RPBE//r2SCAN+rVV10 predicts that the reaction O-Mn(EtCp)* + H2O + H2O → O-Mn(OH)* + EtCpH + H2O (co-reactant's ligand exchange; following O-H* + Mn(EtCp)2 → O-Mn(EtCp)* + EtCpH; the grafted Mn is bonded to one O and one OH of the surface) on α-cristobalite SiO2(101) with 4.9 single silanols per nm² (1.63 nm² cell) (remark: not checked against measurements) has a ΔE_coads, both molecules before reaction, negative means bound of -0.72 eV, a reaction energy ΔE, separated reactants → separated products of -0.24 eV, a reaction energy from separated reactants to adsorbed products, before desorption of -0.61 eV and an energy required to desorb both gaseous products of 0.37 eV.